- Ca₂Si₉B₃₆C (Cm), at a temperature of 300 K: DFT (r2SCAN) frequency below which heat is carried in 100 nm grains (50%) 130 cm-1, frequency below which heat is carried in 100 nm grains (90%) 280 cm-1
- YRhF6 (R-3), at 300 K: DFT (r2SCAN) frequency below which heat is carried in 100 nm grains (50%) 50 cm-1, frequency below which heat is carried in 100 nm grains (90%) 220 cm-1
- La₂MgO₂Se₂ (P4̄m2), at a temperature of 300 K: DFT (r2SCAN) frequency below which heat is carried in 100 nm grains (50%) 86 cm-1, frequency below which heat is carried in 100 nm grains (90%) 349 cm-1
- YBiNi₂O₆ (R3), at a temperature of 300 K: r2SCAN+U frequency below which heat is carried in 100 nm grains (50%) 74 cm-1, frequency below which heat is carried in 100 nm grains (90%) 151 cm-1
- MoTe₂ (P6̄m2), at a temperature of 300 K: r2SCAN+rVV10 frequency below which heat is carried in 100 nm grains (50%) 63 cm-1, frequency below which heat is carried in 100 nm grains (90%) 101 cm-1
- La4NS3Cl3 (P63mc), at 300 K: DFT (r2SCAN) frequency below which heat is carried in 100 nm grains (50%) 39 cm-1, frequency below which heat is carried in 100 nm grains (90%) 245 cm-1
- Yb4OCl6 (P63mc), at 300 K: DFT (r2SCAN) frequency below which heat is carried in 100 nm grains (50%) 25 cm-1, frequency below which heat is carried in 100 nm grains (90%) 186 cm-1
- BaCo₃O₆ (C2/m), at a temperature of 300 K: r2SCAN+U frequency below which heat is carried in 100 nm grains (50%) 217 cm-1, frequency below which heat is carried in 100 nm grains (90%) 362 cm-1
- CaMg₁₄CoO₁₆ (P4/mmm), at a temperature of 300 K: r2SCAN+U frequency below which heat is carried in 100 nm grains (50%) 144 cm-1, frequency below which heat is carried in 100 nm grains (90%) 353 cm-1
- ZnBeS2 (Pna21), at 300 K: DFT (r2SCAN) frequency below which heat is carried in 100 nm grains (50%) 74 cm-1, frequency below which heat is carried in 100 nm grains (90%) 224 cm-1
- Zr₃Pd₃Sb₄ (I4̄3d), at a temperature of 300 K: DFT (r2SCAN) frequency below which heat is carried in 100 nm grains (50%) 49 cm-1, frequency below which heat is carried in 100 nm grains (90%) 139 cm-1
- MgFeGe₂O₆ (C2/c), at a temperature of 600 K: r2SCAN+U frequency below which heat is carried in 100 nm grains (50%) 84 cm-1, frequency below which heat is carried in 100 nm grains (90%) 239 cm-1